Calculated properties

When one Ir adatom on strained Cu(111) (εxx = εyy = +1.5%) is calculated with RPBE (remark: not checked against measurements; functionals disagree on its spin), the hopping diffusion barrier in the easiest direction is 0.076 eV.